Computed values

Within rev-vdW-DF2, the band of the symmetric Si-N stretch of NH bonded to two Si (mixed with the symmetric Si-C stretch of CH3 bonded to Si; rock of CH3 bonded to Si; one mode per cell) at the reacting site after the step N-H* + SiMe2(NMe2)2 → N-SiMe2(NMe2)* + HNMe2 on β-Si₃N₄(0001) (NH₂: 6.0 nm⁻², NH: 6.0 nm⁻²) (in-plane cell area of 1.5 nm²) (remark: the product may have lower forms) is found to have a mean length of the bonds involved in the stretch of 1.731 Å.

Within rev-vdW-DF2, the band of the Mo-H stretch of MoH bonded to three Cl and O (one mode per cell) at the reacting site after the step O-MoCl4* + SiH4 → O-MoHCl3* + SiH3Cl (earlier: MoCl5 binds at O-H and loses Cl as HCl) on α-cristobalite SiO₂(101) surface with 4.9 single silanol groups per nm² (in-plane cell area of 1.6 nm²) (remark: the product may have lower forms) is found to have a mean length of the bonds involved in the stretch of 1.677 Å.

The band of the symmetric C-H stretch of CH3 bonded to Al and Ru (one mode per cell) at the reacting site after the step AlMe3 → AlMe2* + Me* on bare (0001)-oriented Ru (in-plane cell area of 1.0 nm²) was studied in rev-vdW-DF2 (remark: the product may have lower forms), where its mean length of the bonds involved in the stretch equals 1.110 Å.

Within r2SCAN+rVV10, the band of the antisymmetric B-F stretch of F bonded to B (one mode per cell) at the reacting site before the step F* + BF2* → BF3 (earlier: BF3 dissociates at its bond to F) on bare (111)-oriented Ir (in-plane cell area of 1.0 nm²) is found to have a mean length of the bonds involved in the stretch of 1.324 Å and a bond-projected interatomic force constant in Cartesian coordinates of 32.4 eV/Å².

The band of the antisymmetric C-H stretch of CH3 bonded to In (2 modes per cell) at the reacting site after the step InMe3 → InMe2* + Me* on bare Mo(110) (1.1 nm² cell) was studied in GGA-PBEsol (remark: the product may have lower forms), where its mean length of the bonds involved in the stretch equals 1.100 Å.

The band of the Si-Cl stretch of Cl bonded to Si (one mode per cell) at the reacting site after the step BCl3(g) → BCl2* + Cl* (at the two atoms of one dimer (bare Si and bare Si)) on Si(001)-2×1 with adsorbed H on all spectator sites (in-plane cell area of 2.4 nm²) was studied in rev-vdW-DF2 (remark: the product may have lower forms), where its mean length of the bonds involved in the stretch equals 2.102 Å.

The band of the antisymmetric Hf-O stretch of O bonded to two Hf and Mo (mixed with the antisymmetric Mo-O stretch of O bonded to two Hf and Mo; the higher in wavenumber of 2 such; one mode per cell) at the reacting site after the step O-H* + O-MoO2Cl* → (O)2MoO2* + HCl (earlier: MoO2Cl2 binds at O-H and loses Cl as HCl) on hydroxylated monoclinic HfO2(001), with 7.6 bridging OH per nm² (1.1 nm² cell) was studied in rev-vdW-DF2 (remark: the product may have lower forms), where its mean length of the bonds involved in the stretch equals 2.112 Å.

Within GGA-PBEsol, the band of the antisymmetric N-C stretch of CH2 bonded to C and N (mixed with the rock of CH3 bonded to C; one mode per cell) at the reacting site before the step O-SiH2(NEt2)* + H2O → O-SiH2(OH)* + HNEt2 (earlier: SiH2(NEt2)2 binds at O-H and loses NEt2 as HNEt2) on amorphous InGaZnO4 with 6.9 OH per nm² (1.2 nm² cell) (remark: one small patch, and a learned potential made the glass) is found to have a mean length of the bonds involved in the stretch of 1.470 Å.

Within rev-vdW-DF2, the band of the Si-O stretch of O bonded to Si and three W (mixed with the symmetric W-O stretch of O bonded to Si and three W; one mode per cell) at the reacting site after the step SiMe3(NMe2) → SiMe3* + NMe2* on W(110)-(2×1)-O with O in threefold hollows at half-monolayer coverage (in-plane cell area of 1.1 nm²) (remark: the product may have lower forms) is found to have a mean length of the bonds involved in the stretch of 1.743 Å.